Cs₂TeCl₄Br₂ (I4/mmm) was studied in r²SCAN+D4, where its E_f equals -1.5 eV atom⁻¹.